Formula; Space group; Case; Method; Remark; Surface energy per unit area [J/m2]
NbRu3Ni2Al4; Amm2, orthorhombic; (0 1 0) surface, film 6.3 angstroms in thickness; DFT-r2SCAN; -; 2.26
Pb4SnS5; I4/m, tetragonal; (1 1 0) surface, film 6.6 angstroms in thickness; PET-OMat-S (machine-learned potential); -; 0.26
MgLaIrGe2; I-4m2, tetragonal; (1 0 0) surface, film 6.2 angstroms in thickness; DFT-HSE06; doubtful: it includes the strain energy of another functional's geometry; 1.41
RbAgGaF6; C2, monoclinic; (1 0 0) surface, film 8.6 angstroms in thickness; DFT-PBEsol; -; 0.27
Zr2NbBi; P4/mmm, tetragonal; (1 1 0) surface, film 15.5 angstroms in thickness; DFT-HSE06; doubtful: it includes the strain energy of another functional's geometry; 1.38
lithium metazirconate; Cmmm, orthorhombic; (0 1 0) surface, film 14.2 angstroms in thickness; DFT-r2SCAN; doubtful: the cell isn't fully relaxed; 0.67
RbCl2F; Cm, monoclinic; (0 1 0) surface, film 4.6 angstroms in thickness; DFT-r2SCAN; -; 0.12
V5WRu4; P4/mmm, tetragonal; (1 0 1) surface, film 11.7 angstroms in thickness; SevenNet-l3i5 (machine-learned potential); -; 2.31
YTi2Co2; I4/mmm, tetragonal; (1 0 0) surface, film 4.1 angstroms in thickness; DFT (LDA); doubtful: it includes the strain energy of another functional's geometry; 2.07
Ba2CdBi2; Cmc21, orthorhombic; (1 0 0) surface, film 10.0 angstroms in thickness; DFT-r2SCAN; -; 0.62
TiSe; P-6m2; (11-20) surface, 10.1 Å film; r2SCAN+SOC; doubtful: it includes the strain energy of another functional's geometry; 1.28
Na2AgPO4; I-42m, tetragonal; (1 0 0) surface, film 7.2 angstroms in thickness; DFT-PBEsol; -; 0.84